DFT results

| compound | symmetry | theory | remark | highest Γ-point phonon frequency [cm⁻¹] |
|---|---|---|---|---|
| Cs₂PdS₂ | Immm, orthorhombic | SevenNet-l3i5+D3(BJ) (machine-learned potential) | without LO-TO splitting | 299 |
| TaNbNi | P4/nmm | PBEsol | without LO-TO splitting | 249 |
| LaCoNiAs₂ | P4/nmm, tetragonal | MACE-MPA-0 (machine-learned potential) | without LO-TO splitting | 250 |
| VCrRh₁₀ | Imm2, orthorhombic | SevenNet-0 (machine-learned potential) | without LO-TO splitting | 222 |
| PtCu₃Al₆ | P3m1, trigonal | SevenNet-0 (machine-learned potential) | without LO-TO splitting | 341 |
| W5Rh | P4/mmm | SevenNet-0 (machine-learned potential) | without LO-TO splitting | 168 |
| Hf₄Fe₃Pt | Pmmm, orthorhombic | SevenNet-l3i5 (machine-learned potential) | without LO-TO splitting | 200 |
| CdBe₄S₂Se₃ | I-4m2, tetragonal | PET-OMat-S (machine-learned potential) | without LO-TO splitting | 600 |